Calculated properties

Q: What does r²SCAN+U with independent particles and HSE06's gap give for MgNi4O8 in R-3m (gap: HSE06, wavelength: 496, thickness: 200)?
A: The α(496 nm) is 0.93 per μm, the theoretical maximum solar cell efficiency for a film 200 nm thick is 7.3 % and the IPA optical dielectric constant is 6.59.